SCAN gives NbMo3 (space group #65) a DOS within ~0.2 eV of EF of 0.472 states/eV per atom and a mean carrier speed at the Fermi energy of 7.466 10⁵ m/s.

DFT-LDA gives cubic perovskite LaMnO3 a DOS within ~0.2 eV of EF of 0.244 states/eV per atom, a spin polarization ratio near the Fermi energy of -26.85 % and a highest spin magnetic moment among all atomic sites of 2.843 μ_B. In the lab, LaMnO3 (orthorhombic, Pnma) shows an ordered moment of 3.7 μB (for Mn, 4.2 K).

WC predicts that NbW2C3 (space group #189) (P = 10 GPa) has a DOS within ~0.2 eV of EF of 0.410 states/eV per atom.

GGA-PBE predicts that B1 ScS has a DOS within ~0.2 eV of EF of 0.544 states/eV per atom, a mean carrier speed at the Fermi energy of 7.106 10⁵ m/s, a Voigt–Reuss–Hill shear modulus of 52.85 GPa, an E_VRH of 134.9 GPa, an elastic modulus C11 of 237.9 GPa and an elastic modulus C12 of 31.49 GPa.

r2SCAN meta-GGA gives BiFeO3 (space group #161) (remark: not the ground state) a DOS within ~0.2 eV of EF of 0.297 states/eV per atom, a spin polarization ratio near the Fermi energy of -27.20 % and a highest spin magnetic moment among all atomic sites of 4.012 μ_B. In experiments on BiFeO3 (R3c), the ordered moment is 3.75 μB (R3c, for Fe).

GGA-PBE predicts that NiAs-type NiS (shear strain of +1.2% between the [11-20] and [1-100] directions) has a DOS within ~0.2 eV of EF of 0.666 states/eV per atom, a mean carrier speed at the Fermi energy of 3.301 10⁵ m/s, an E_strained − E_unstrained of 0.102 meV/atom and a shear stress of 0.228 GPa.

LDA (VWN) predicts that Hf2TiC3 (space group #164) (biaxially strained by +1.5% in the (0001) plane) has a DOS within ~0.2 eV of EF of 0.155 states/eV per atom.

GGA-PBEsol gives LiCo2Tl (space group #194) a DOS within ~0.2 eV of EF of 1.083 states/eV per atom, a spin polarization ratio near the Fermi energy of -60.43 % and a highest spin magnetic moment among all atomic sites of 1.395 μ_B.

GGA-PBE predicts that Mn2Ir4HgGe (space group #166) (biaxially strained by -1.5% in the (0001) plane) has a DOS within ~0.2 eV of EF of 0.573 states/eV per atom, a spin polarization ratio near the Fermi energy of 86.51 %, a highest spin magnetic moment among all atomic sites of 3.358 μ_B, an E_strained − E_unstrained of 7.790 meV/atom and a direction-averaged in-plane stress σip (positive for tension) of -5.656 GPa.

DFT-LDA gives GeGa2Te4 (space group #119) a DOS within ~0.2 eV of EF of 0.547 states/eV per atom.

PW91 predicts that Hf2Ti2VN5 (space group #107) has a DOS within ~0.2 eV of EF of 0.471 states/eV per atom.

GGA-PBEsol predicts that AuTe2I (space group #51) ([010] axis strained uniaxially by -1.6%) (remark: doubtful) has a DOS within ~0.2 eV of EF of 0.105 states/eV per atom.

DFT-LDA gives ZrWSi2 (space group #47) (P = 3 GPa) a DOS within ~0.2 eV of EF of 0.545 states/eV per atom and a mean carrier speed at the Fermi energy of 5.530 10⁵ m/s.

PBE+D3(BJ) predicts that MoVS4 (space group P-6m2) (-1.2% biaxial strain in the (0001) plane) has a DOS within ~0.2 eV of EF of 0.330 states/eV per atom, a spin polarization ratio near the Fermi energy of -27.98 %, a highest spin magnetic moment among all atomic sites of 0.557 μ_B, an E_strained − E_unstrained of 3.854 meV/atom and a direction-averaged in-plane stress σip (positive for tension) of -3.112 GPa.

r2SCAN meta-GGA predicts that CoIr2RuSi4 (space group #6) (P = 6 GPa) has a DOS within ~0.2 eV of EF of 0.184 states/eV per atom, a spin polarization ratio near the Fermi energy of -15.82 % and a highest spin magnetic moment among all atomic sites of 0.596 μ_B.

r2SCAN meta-GGA gives 1T-PtSe2 (ε_biax = -2.25% in the (0001) plane, all other strains zero) a DOS within ~0.2 eV of EF of 0.196 states/eV per atom and a mean carrier speed at the Fermi energy of 4.839 10⁵ m/s.

SCAN gives Li2PdSb (space group #216) a DOS within ~0.2 eV of EF of 0.293 states/eV per atom and a mean carrier speed at the Fermi energy of 8.534 10⁵ m/s.

GGA-PBEsol predicts that TaIrS4 (space group P2/m) has a DOS within ~0.2 eV of EF of 0.250 states/eV per atom.

DFT-LDA predicts that VSSe (space group P3m1) (+1.6% biaxial strain in the (0001) plane) has a DOS within ~0.2 eV of EF of 0.837 states/eV per atom and a highest spin magnetic moment among all atomic sites of 0.019 μ_B.

GGA-PBEsol predicts that In2GaNAs2 (space group #156) (P = 6 GPa) has a DOS within ~0.2 eV of EF of 0.186 states/eV per atom.

revPBE predicts that Cs3Bi2 (space group C2/c) (-0.5% uniaxial strain along [100]) has a DOS within ~0.2 eV of EF of 1.179 states/eV per atom.

GGA-PBEsol predicts that SrCaAl2O6 (space group #123) ([001] axis strained uniaxially by -1.5%) has a DOS within ~0.2 eV of EF of 0.637 states/eV per atom.

DFT-LDA predicts that TaNbC2 (space group P-6m2) (-0.8% biaxial strain in the (0001) plane) has a DOS within ~0.2 eV of EF of 0.411 states/eV per atom, a mean carrier speed at the Fermi energy of 6.371 10⁵ m/s, an E_strained − E_unstrained of 3.240 meV/atom and a direction-averaged in-plane stress σip (positive for tension) of -5.178 GPa.

GGA-PBEsol gives BiSb (space group #123) (initial structure: Pm) a DOS within ~0.2 eV of EF of 0.562 states/eV per atom and a ΔE (vs. P4/mmm phase) of 0.00 meV/atom.